r²SCAN run on TmFe4Al8 in I4/mmm, no. 139 finished: atomic volume = 14.4 Å3/atom
r²SCAN+U run on VAs3O9 in Cc, no. 9 finished: atomic volume = 13.7 Å3/atom